Simulation summary

According to DFT-HSE06, LiBa4Bi3O12 (space group Im-3m) (-1% uniaxial strain along [111]) has an average volume per atom of 15.2 Å3/atom.